Crystal & Space group & Case & Method & Result \\
\hline
CdHg$_2$Se$_3$ & C2, No. 5 & - & PBEsol & mean interatomic distance between cadmium and its 4 nearest neighbouring atoms 2.681 angstrom \\
ordered Cs$_{0.5}$Rb$_{0.5}$O & Pmmn, No. 59 & SL with (m, n) = (1, 1) & MACE-MPA-0+D3(BJ) (machine-learned potential) & isotropic shear modulus μ (Hill approximation) 9.98 GPa; Hill Young's modulus E$_H$ 26.29 GPa; Poisson's ratio (Hill) 0.317; speed of sound (longitudinal, polycrystalline) 3.009 km/s; shear sound speed (polycrystalline) 1.557 km/s; Debye temperature from elastic constants 176.9 K \\
CHfNZr & P3m1, No. 156 & - & SCAN & electronic density of states near the Fermi level (within about 0.4 eV) 0.292 states/eV per atom \\
WS2 & - & sheet & LDA & ΔE$_f$ -1.01 eV/atom \\